{"compound": "Ti2Si", "space_group": "P-62m, No. 189", "method": "PBEsol+DMFT", "theoretical VBM–CBM gap [eV]": 0.00}
{"compound": "SnNiCu2", "space_group": "P4/mmm, No. 123", "method": "BLYP", "theoretical VBM–CBM gap [eV]": 0.00}
{"compound": "MoVSi2Ge2", "space_group": "Cm, No. 8", "method": "HSE06 hybrid DFT", "theoretical VBM–CBM gap [eV]": 0.00}
{"compound": "Rh3Ti", "space_group": "Pm-3m, No. 221", "system": "+1.5% uniaxial strain parallel to [111]", "method": "LDA (VWN)", "theoretical VBM–CBM gap [eV]": 0.00, "expt.": "unstrained Rh3Ti (Pm-3m): band gap 0 eV (a metal, no gap)"}
{"compound": "ordered HfSi0.75Ge0.25", "space_group": "Pm, No. 6", "method": "SCAN", "theoretical VBM–CBM gap [eV]": 0.00}
{"compound": "Ta2CAs", "space_group": "R3m, No. 160", "method": "mBEEF", "theoretical VBM–CBM gap [eV]": 0.00}
{"compound": "AlIr2ZrY", "space_group": "I-4m2, No. 119", "system": "+2.4% uniaxial deformation along [001], cell otherwise fixed", "method": "r2SCAN meta-GGA", "theoretical VBM–CBM gap [eV]": 0.00}
{"compound": "Zr2AlB6", "space_group": "R-3m", "method": "HSE03", "theoretical VBM–CBM gap [eV]": 0.00}
{"compound": "CdSnTe2", "space_group": "P3m1, No. 156", "system": "+3% biaxial strain parallel to (0001)", "method": "HSEsol", "theoretical VBM–CBM gap [eV]": 0.27}
{"compound": "MgO", "space_group": "P3m1, No. 156", "method": "HSE06 hybrid DFT", "theoretical VBM–CBM gap [eV]": 5.24, "expt.": "MgO (magnesia, Fm-3m): band gap 7.8 eV"}
{"compound": "LiCaSb", "space_group": "P4/nmm", "method": "GGA-PBEsol", "theoretical VBM–CBM gap [eV]": 0.72}
{"compound": "Ga2Al2As3Sb", "space_group": "Cmm2", "system": "+2% uniaxial strain along [010]", "method": "MN15", "theoretical VBM–CBM gap [eV]": 2.24}
{"compound": "Ag2AlYSr2Se6", "space_group": "Cm, No. 8", "method": "GGA-PBEsol", "theoretical VBM–CBM gap [eV]": 0.57}
{"compound": "Zn5MgS4Se2", "space_group": "P3m1, No. 156", "method": "r2SCAN+D3(BJ)-ATM", "theoretical VBM–CBM gap [eV]": 2.20}
{"compound": "RuNb3CN2", "space_group": "Immm, No. 71", "method": "HSE06 hybrid DFT", "theoretical VBM–CBM gap [eV]": 0.00}
{"compound": "N4S5", "space_group": "P21, No. 4", "method": "vdW-DF-C09", "theoretical VBM–CBM gap [eV]": 0.74}
{"compound": "Cd2MgTe3", "space_group": "Cmc21, No. 36", "system": "keeping the MgHg2Te3 lattice", "method": "CAM-B3LYP", "theoretical VBM–CBM gap [eV]": 4.56}
{"compound": "CdAg2SiSe2Te2", "space_group": "C2, No. 5", "method": "PBEsol0", "theoretical VBM–CBM gap [eV]": 1.91}
{"compound": "CaSi2Al2", "space_group": "P4/nmm", "method": "r2SCAN+SOC", "theoretical VBM–CBM gap [eV]": 0.00, "expt.": "CaSi2Al2 (CaSi2Al2 type, P-3m1): band gap 0 eV (a metal, no gap)"}
{"compound": "beta-Y2Si2O7", "space_group": "C2/m, No. 12", "system": "-0.75% biaxial strain parallel to (100)", "method": "M05-2X", "theoretical VBM–CBM gap [eV]": 9.52}
{"compound": "AlPt2Ti", "space_group": "Fm-3m, No. 225", "system": "keeping the TiCu2Al lattice", "method": "GGA-PBEsol", "theoretical VBM–CBM gap [eV]": 0.00}
{"compound": "PbTi4O9", "space_group": "C2", "method": "DFT-LDA", "theoretical VBM–CBM gap [eV]": 2.81}
{"compound": "Nb2IrPt5", "space_group": "I4/mmm", "method": "BEEF-vdW", "theoretical VBM–CBM gap [eV]": 0.00}
{"compound": "zinc-blende GaAs", "space_group": "F-43m, No. 216", "system": "+4.5% uniaxial deformation along [001], cell otherwise fixed", "method": "HSE06 hybrid DFT", "theoretical VBM–CBM gap [eV]": 0.91, "expt.": "unstrained GaAs (F-43m): band gap 1.42 eV (298 K, direct)"}